First-principles data

We ran r2SCAN meta-GGA on Cu<sub>15</sub>Al<sub>4</sub>Ge (P4/mmm, no. 123) and found that its ρ × λ (worst axis) is 10.1 ×10⁻¹⁶ Ω m².

When RbMnOsO<sub>6</sub> (P312, no. 149) is calculated with r2SCAN meta-GGA, the m<sub>h</sub> (∥ ab) is 45 m0.

When Pt<sub>2</sub>Ga<sub>3</sub> (P-3m1, no. 164) is calculated with r2SCAN meta-GGA, the 11 component of the elastic stiffness tensor in Voigt notation is 201 GPa, the 12 component of the elastic stiffness tensor in Voigt notation is 115 GPa, the 13 component of the elastic stiffness tensor in Voigt notation is 129 GPa, the 33 component of the elastic stiffness tensor in Voigt notation is 224 GPa, the 44 component of the elastic stiffness tensor in Voigt notation is 51.1 GPa and the 14 component of the elastic stiffness tensor in Voigt notation is -3.8 GPa.

When strontium sulfoapatite (Sr<sub>10</sub>(PO<sub>4</sub>)<sub>6</sub>S) is calculated with r2SCAN shifted to the HSE06 gap, the refractive index n (λ → ∞) is 1.69, the high-frequency dielectric constant is 2.87, the n(589 nm) is 1.71, the birefringence Δn at long wavelengths is 0.010, the optical birefringence at 589 nm is 0.013 and the Abbe's number is 56.